Calculated properties

## ferroelectric o-phase (Pca21) Hf0.5Zr0.5O2 (001) layer between two grounded W-terminated WN (0001) contacts, 8 cation planes thick, ordered alloy, NiAs-type WN strained to fit the film, abrupt single-domain model, polarization counted from cubic fluorite, at the interface that the polarization points toward
r2SCAN+rVV10 results
remark: not checked against measurements; the electrode is strained by up to 7.2%
interfacial separation (outermost film cations to first electrode plane): 2.62 Å
first-layer buckling of the electrode: 0.10 Å
Bader charge summed over the near half of the electrode, per interface area: -0.36 e/nm²
mean QTAIM charge of the outermost O atoms in the film: -1.23 e
maximum height of the film's O atoms above its outermost cation plane: 0.53 Å

## cobalt at the coincidence interface of copper (111) with silicon-terminated 3C-SiC(111), interfacial solute density of one atom per 0.72 nm², 13:9 surface cells in coincidence at 13.9°, SiC side strained by -1.4% and -1.4%
GGA-PBEsol results
remark: not checked against measurements; an idealized interface, with no sites tried inside the SiC
impurity segregation energy from substitutional solution in bulk copper, energetically most favourable site (negative if bound): -0.46 eV

## amorphous indium gallium zinc oxide with an atomic ratio of In:Ga:Zn = 4:1:1, O atom (bonded to 3 In and 1 Ga; to 2 In, 1 Ga and 1 Zn without the defect; 3.82 Å from the defect) at an O vacancy (charge 0; the missing O was bonded to 2 In and 1 Ga; nearest metals In at 1.6 Å, In at 1.8 Å, Ga at 2.8 Å, In at 3.2 Å and In at 3.9 Å)
HSE06 on r2SCAN geometries results
remark: such values missed their lab check; a learned potential made the glass; includes a lasting rearrangement of the glass
nuclear quadrupole coupling constant C_Q of ¹⁷O: 2.67 MHz

## gas-phase reaction ZrCp(OiPr)3 → ZrCp(OiPr)2 + OiPr
a collision-limit estimate on ωB97M(2)//PBE0-D3(BJ) results
remark: not checked against measurements
upper limit of log10 k∞ (k∞ in s⁻¹) at 200 °C: -30.2
upper limit of log10 k∞ (k∞ in s⁻¹) at 300 °C: -21.4
upper limit of log10 k∞ (k∞ in s⁻¹) at 400 °C: -15.2

## alpha-Al2O3 (R-3c), Rh on Al's site, net spin 1 μB at charge +1 and 0 μB at charge 0
HSE results
remark: such values missed their lab check
E(q = +1, Req of q = 0) − E(q = +1, Req of q = +1): 0.93 eV
S (q = +1, from the q = 0 geometry): 10
effective mode energy in charge state +1, one-dimensional +1/0 configuration coordinate: 82 meV
E(q = 0, Req of q = +1) − E(q = 0, Req of q = 0): 0.96 eV
S (q = 0, from the q = +1 geometry): 10
effective mode energy in charge state 0, one-dimensional +1/0 configuration coordinate: 83 meV

## β-gallium oxide (C2/m), Nb replacing Ga, octahedrally coordinated Ga site, q = +2, defect density 1e20 cm⁻³, without phonon-carrier scattering
PBEsol (partly with r2SCAN force constants) + T-matrix and Boltzmann transport results
remark: the same calculation in r2SCAN missed its lab check on dopants that give free carriers
average phonon-defect relaxation rate 1/τ at 1.5 THz, mass mismatch only: 0.061 ns⁻¹
average phonon-defect relaxation rate 1/τ at 2 THz, mass mismatch only: 0.26 ns⁻¹
average phonon-defect relaxation rate 1/τ at 3 THz, mass mismatch only: 1.9 ns⁻¹
average phonon-defect relaxation rate 1/τ at 4 THz, mass mismatch only: 7.7 ns⁻¹
average phonon-defect relaxation rate 1/τ at 6 THz, mass mismatch only: 4.3 ns⁻¹

## reaction Ta(N(CH3)2)3(NH3)* → Ta(N(CH3)2)3* + NH3* on N-terminated ε-TaN(10-11)
optB88-vdW//rev-vdW-DF2 results
remark: this method puts whole depositions too far uphill
reaction energy with each species adsorbed separately: -1.02 eV

## reaction CrF⁻(g) → Cr(g) + F⁻(g)
ωB97M-V//ωB97X-D3(BJ) results
remark: not checked against measurements
energy change on dissociation at 0 K: 2.55 eV